Relaxed structures from a DFT study of the reaction NH2* → NH2(g) (desorption of a radical) at a surface Si atom on otherwise H-covered 3C-SiC(001)-2×1

They can include metastable forms and reference structures, such as a clean host or a free molecule. Learned potentials proposed many of the starting structures, and made any amorphous part.

A slab (C48H33NSi64), relaxed in r2SCAN+rVV10 with the first 48 atoms held:
146
Lattice="12.311 0 0 0 12.311 0 0 0 22.5" pbc="T T F"
H 1.539 1.739 6
H 4.617 1.739 6
H 7.694 1.739 6
H 10.772 1.739 6
H 1.539 4.416 6
H 4.617 4.416 6
H 7.694 4.416 6
H 10.772 4.416 6
H 1.539 7.895 6
H 4.617 7.895 6
H 7.694 7.895 6
H 10.772 7.895 6
H 1.539 10.572 6
H 4.617 10.572 6
H 7.694 10.572 6
H 10.772 10.572 6
Si 1.539 1.21 7.393
Si 4.617 1.21 7.393
Si 7.694 1.21 7.393
Si 10.772 1.21 7.393
Si 1.539 4.946 7.393
Si 4.617 4.946 7.393
Si 7.694 4.946 7.393
Si 10.772 4.946 7.393
Si 1.539 7.365 7.393
Si 4.617 7.365 7.393
Si 7.694 7.365 7.393
Si 10.772 7.365 7.393
Si 1.539 11.101 7.393
Si 4.617 11.101 7.393
Si 7.694 11.101 7.393
Si 10.772 11.101 7.393
C 0 1.539 8.399
C 3.078 1.539 8.399
C 6.156 1.539 8.399
C 9.233 1.539 8.399
C 0 4.617 8.399
C 3.078 4.617 8.399
C 6.156 4.617 8.399
C 9.233 4.617 8.399
C 0 7.694 8.399
C 3.078 7.694 8.399
C 6.156 7.694 8.399
C 9.233 7.694 8.399
C 0 10.772 8.399
C 3.078 10.772 8.399
C 6.156 10.772 8.399
C 9.233 10.772 8.399
Si 3.09 0 9.526
Si 6.143 0 9.526
Si 9.246 0 9.525
Si 12.3 0 9.526
Si 3.09 3.078 9.457
Si 6.143 3.079 9.458
Si 9.244 3.078 9.455
Si 12.3 3.077 9.455
Si 3.091 6.155 9.528
Si 6.143 6.155 9.529
Si 9.245 6.155 9.526
Si 12.3 6.155 9.526
Si 3.09 9.233 9.457
Si 6.143 9.233 9.458
Si 9.244 9.233 9.455
Si 12.3 9.234 9.455
C 1.54 3.078 10.534
C 7.693 3.079 10.535
C 1.54 9.233 10.534
C 7.693 9.232 10.535
C 1.54 0 10.576
C 4.617 0 10.629
C 7.695 0 10.574
C 10.773 0 10.626
C 4.616 3.081 10.591
C 10.772 3.074 10.58
C 1.54 6.156 10.577
C 4.617 6.155 10.633
C 7.694 6.155 10.577
C 10.772 6.155 10.624
C 4.616 9.23 10.591
C 10.772 9.237 10.58
Si 1.539 1.552 11.623
Si 7.696 1.551 11.621
Si 1.538 4.604 11.625
Si 7.696 4.604 11.628
Si 1.539 7.708 11.625
Si 7.696 7.707 11.627
Si 1.539 10.759 11.623
Si 7.696 10.759 11.621
Si 4.616 1.552 11.718
Si 10.773 1.551 11.714
Si 4.616 4.607 11.728
Si 10.772 4.599 11.707
Si 4.617 7.704 11.728
Si 10.773 7.712 11.707
Si 4.616 10.759 11.718
Si 10.773 10.76 11.714
C 0.013 4.604 12.749
C 0.013 7.707 12.748
C 9.223 7.707 12.748
C 0.02 1.545 12.758
C 3.058 1.546 12.762
C 6.177 1.543 12.758
C 9.215 1.544 12.757
C 3.055 4.613 12.77
C 6.176 4.614 12.775
C 9.222 4.605 12.75
C 3.055 7.698 12.769
C 6.177 7.695 12.772
C 0.02 10.766 12.758
C 3.058 10.765 12.762
C 6.177 10.766 12.759
C 9.215 10.767 12.757
Si 0.347 0 13.787
Si 2.728 0 13.789
Si 6.506 -0.001 13.788
Si 8.888 0 13.787
Si 0.343 3.079 13.801
Si 2.725 3.079 13.807
Si 6.513 3.071 13.801
Si 8.893 3.079 13.8
Si 0.329 6.156 13.768
Si 2.69 6.157 13.795
Si 6.523 6.154 13.798
Si 8.89 6.158 13.771
Si 0.344 9.232 13.801
Si 2.726 9.233 13.808
Si 6.512 9.236 13.8
Si 8.893 9.232 13.799
H 3.436 0 15.096
H 5.796 0 15.093
H 9.595 0 15.093
H 11.949 0 15.093
H 5.8 3.045 15.106
H 3.44 3.077 15.111
H 9.605 3.077 15.104
H 11.938 3.08 15.102
H 9.598 6.157 15.079
H 11.934 6.156 15.076
H 3.441 9.237 15.111
H 9.606 9.233 15.102
H 11.938 9.231 15.102
H 5.802 9.254 15.107
H 3.266 6.157 15.155
N 5.71 6.129 15.301
H 5.497 5.266 15.775
H 5.725 6.913 15.933
